Calculated properties

Q: What does PBEsol ΔSCF on r2SCAN+rVV10 geometries give for a surface Ru atom (bonded to 9 Ru, and to N of the adsorbate; 0.1 Å above the adsorbate-free surface's top heavy atom; one of 2 alike) beside the adsorbed product of the step SiMe3(NMe2) → SiMe3* + NMe2* on pristine ruthenium (0001) substrate (coverage 0.99 per nm²) (remark: its lab check passed, but had no case like this; the product may have lower forms)?
A: The binding energy Eb of the ruthenium 3d5/2 level with respect to the Fermi energy after calibration to one experimental line is 279.83 eV and the ΔBE(Ru 3d5/2) vs. the substrate peak is -0.17 eV.